Calculated properties

[hybrid DFT (HSE06)] Al3GaP4 [#215], Si_P center, an ordered alloy (remark: not checked against measurements): highest stable charge = 1 e, lowest stable charge = -1 e
[DD-RSH-CAM] AlGaSb2 [#115], Ge_Sb center, an ordered alloy (remark: this method missed its lab check): highest stable charge = 0.00 e, lowest stable charge = -1 e
[hybrid DFT (HSE06)] galena (PbS) [#225], Cu_Pb center (remark: this method missed its lab check): highest stable charge = 0.00 e, lowest stable charge = -1 e
[r2SCAN with HSE06 band edges] alpha-AlF3, Ca_Al center (remark: a further charge may be stable; this method missed its lab check): highest stable charge = 0.00 e, lowest stable charge = -1 e
[hybrid DFT (HSE06)] cubic Sc2O3 [#206], Rh_Sc center, on the 8a site with 6 O neighbours at a mean 2.12 Å (remark: a charge may not be stable; the carriers may be the host's own; a further charge may be stable): highest stable charge = 4 e
[DD-RSH-CAM] rhombohedral TiBaO3, Mo_i center (remark: a lower state may be missing; a charge may not be stable; the guest may have taken a host atom's site; this method missed its lab check): highest stable charge = 6 e
[hybrid DFT (HSE06)] F-on-S substitutional defect in suspended monolayer 2H-WS2 subjected to 2% equibiaxial tension: highest stable charge = 1 e, lowest stable charge = 0.00 e
[DD-RSH-CAM] Ge4Se3S [#2], Au_i center, an ordered alloy (remark: a lower state may be missing; a further charge may be stable; this method missed its lab check): highest stable charge = 1 e, lowest stable charge = 0.00 e